Compound & Functional & Spacing [Å] \\
\hline
interface between Co (0001) and YVO₄ (100) & r²SCAN+rVV10 & 1.73 \\
interface between Cr (110) and CaZrO₃ (001) & r²SCAN+rVV10 & 1.45 \\
interface between Pt (111) and La₂SiO₅ (100) & r²SCAN+rVV10 & 2.27 \\
Ir(111) on Ga2O3(010) (β-gallia structure) & r²SCAN+rVV10 & 2.04 \\
interface between Ir (001) and Hf-terminated SrHfO₃ (101) & r²SCAN+rVV10 & 2.09 \\
interface between La (111) and YOF (0001) & r²SCAN+rVV10 & 2.50 \\
interface between Sc (0001) and YF₃ (001) & r²SCAN+rVV10 & 1.67 \\
interface between Ru (0001) and Zr-terminated CaZrO₃ (010) & r²SCAN+rVV10 & 1.80 \\
interface between Ir (111) and corundum-structured In₂O₃ (0001) & r²SCAN+rVV10 & 2.36 \\
Ti(0001) on LaScO3(100) (orthorhombic perovskite structure) & r²SCAN+rVV10 & 1.23 \\
interface between Ni (001) and β-gallia-structured Al₂O₃ (100) & r²SCAN+rVV10 & 2.16 \\
interface between Ir (001) and ThO₂ (111) & r²SCAN+rVV10 & 1.69 \\